neutral Mg atom interacting with a neutral Ba atom in vacuum, lowest-energy state found, with respect to the isolated atoms by scalar-relativistic MP2 (remark: not checked against measurements) -> two-body interaction energy at 0.6 Å separation 743.7 eV, two-body interaction energy at 0.7 Å separation 456.1 eV, two-body interaction energy at 0.8 Å separation 284.5 eV, two-body interaction energy at 0.9 Å separation 185.3 eV, two-body interaction energy at 1 Å separation 127.0 eV, two-body interaction energy at 1.1 Å separation 90.84 eV
gas-phase reaction CoH(PF3)4 → Co(PF3)4 + H by PBE0-D3(BJ) (remark: not checked against measurements) -> ΔH_298K of reaction 277.7 kJ/mol, entropy of reaction at 298 K and 1 bar 141 J/(mol K)